Simulation summary

- Mg2CdZnSe2S2 [Amm2]: MACE-MPA-0 (machine-learned potential) speed of sound (shear waves, polycrystal) 2.212 km/s, ΘD (elastic) 252.6 K